First-principles data

Pb₁₅Zr₁₆O₄₅(TeO₃) [#5] was studied in HSE06, where its ΔHf equals -2.5 eV per atom.
The (001) surface of MoMn7As4 [P4mm] (slab: large) was studied in the study of adsorption in BEEF-vdW (on RPBE's structures), where its standard deviation of the hydrogen adsorption energy over the BEEF-vdW ensemble equals 0.12 eV, its standard deviation of the nitrogen adsorption energy over the BEEF-vdW ensemble equals 0.32 eV and its BEEF-vdW ensemble standard deviation of E_ads(H) − E_ads(N) equals 0.24 eV.
Within PBEsol, MgIrGa [#62] is found to have a compression modulus of 117 GPa.
Within RPBE, the (1 1 1) facet of TiNi₁₂Zn₃ [#229] is found to have a DFT-RPBE adsorption energy E_ads of N of -0.36 eV.
Within PBEsol, Ba3(O2)7 [Cmmm] (remark: the magnetic order is undecided) is found to have a highest magnetic moment on any atom of 0.42 μ_B, a μ0M of 0.00 T, a spin polarization ratio at the Fermi energy (absolute value) of 0.00 % and a ferromagnetic stabilization energy relative to the lowest competing magnetic order of -1 meV per magnetic atom.
Within r2SCAN, Li2CaHgAl6Si6O24 [P-3] is found to have a net magnetization of 0.0 μ_B/atom.
Within r2SCAN+rVV10, CsGaC₉Te₂ [#12] is found to have a net magnetization of 0.0 μ_B/atom.
The (112̄0) facet of Ir₃Be₂Al [#164] was studied in r2SCAN, where its electron work function equals 5.1 eV.
In the lab, Bi2Se3 (R-3m) shows a density of 7.51 g/cm³ (298 K) and a cohesive energy of 2.62 eV per atom (heats of formation). Within r2SCAN+rVV10, Bi2Se3 [C2/m] is found to have a ρ_calc of 7.31 g cm⁻³, a signed distance to the hull of all other phases (positive above) of 33 meV atom⁻¹ and an atomization energy per atom of 3.05 eV per atom.
The (1 3 1) facet of MnIrB [#63] was studied in r2SCAN, where its electron work function equals 4.6 eV.
Within HSE06, Cs₅AuSe₂ [#140] is found to have a calculated energy band gap of 1.6 eV.
Within PBEsol, SrSO₄ [#230] is found to have a net magnetization of 0.0 μ_B/atom.
The (1 1 5) facet of Ti₃Al₇ [#115] was studied in the study of adsorption in HSE06+D4 (starting from r2SCAN's structures), where its H adsorption energy (HSE06+D4) equals -0.98 eV, its N adsorption energy (HSE06+D4) equals -2.24 eV and its hydrogen adsorption energy minus nitrogen adsorption energy using HSE06 with the D4 dispersion correction equals 1.26 eV.
Within r2SCAN, Sr₄AlTi₃O₁₂ [#229] is found to have a ΔHf of -3.3 eV per atom.
Within HSE06, CsPt₅IrTe₂S₁₀ [#10] is found to have a calculated energy band gap of 1.7 eV.
Within HSE06, GaTeI [#14] is found to have a calculated smallest direct band-gap energy Eg,dir of 2.53 eV.
ZrGe₈Si₃Se₂₄ [#1] was studied in HSE06, where its calculated smallest direct band-gap energy Eg,dir equals 2.36 eV.
MgIn₈ [#139] was studied in r2SCAN+rVV10, where its ρ_calc equals 7.00 g cm⁻³, its signed distance to the hull of all other phases (positive above) equals 11 meV atom⁻¹, its atomization energy per atom equals 2.58 eV per atom and its N(EF) equals 0.34 per eV per atom.
Within r2SCAN, Hf(CN2)2 [Pbcn] is found to have a volume of 16 A^3/atom.
MoRe₂Al₆ [#21] was studied in r2SCAN, where its net magnetization equals 0.0 μ_B/atom.
Within r2SCAN+rVV10, La₅IrAs₄ [#87] is found to have a net magnetization of 0.0 μ_B/atom.
Within r2SCAN, against HSE06's band edges, a H interstitial (Hᵢ) in AgAl₅S₈ [#216] is found to have a donor energy level below the bottom of the conduction band of 1.03 eV, an EA − EV of 1.36 eV, an ionisation energy of the defect's deepest level with respect to the closer band edge of 1.03 eV and a formation energy of interstitial H⁺ with the Fermi level at the valence band maximum of 0.79 eV.
Rb₂Mg₇Mo₁₂O₃₂ [#166] was studied in r2SCAN, where its mean specific surface energy of the Wulff polyhedron equals 0.64 J m⁻², its proportion of the equilibrium particle surface occupied by the dominant facet type equals 66 %, its flatness of the equilibrium crystal shape equals 4.32, its degree of elongation of the equilibrium particle shape equals 1 and its formation energy of a 5 nm nanoparticle equals -2.253 eV per atom.
Within r2SCAN, PbTcO₃ [#74] is found to have a net magnetization of 0.0 μ_B/atom.